monoclinic Ge2Te5 (C2/m) by r2SCANh => theoretical minimum direct band gap 0.720 eV